{"compound": "AlN", "system": "defect pair of N-site O and a N vacancy, charge +1, spin 1/2, about Cs symmetry, nucleus: Al with 2 N at 1.88 Å and 1 O at 1.99 Å, with the most spin", "method": "DD-PBE0 on HSE06 geometries", "remark": "the isotropic part lacks core polarization", "²⁷Al isotropic hyperfine coupling constant [MHz]": 410, "²⁷Al anisotropic hyperfine constant b (A∥ = a + 2b) [MHz]": 20.5}
{"compound": "sapphire (Al₂O₃)", "system": "defect pair of Al-site Ge and an O vacancy, charge -2, spin 1/2, about C1 symmetry, nucleus: Al with 5 O at 1.84 to 2.03 Å, 2.68 Å from the atom with the most spin", "method": "hybrid DFT (HSE06)", "remark": "the isotropic part lacks core polarization", "²⁷Al isotropic hyperfine coupling constant [MHz]": 69.5, "²⁷Al anisotropic hyperfine constant b (A∥ = a + 2b) [MHz]": 5.54}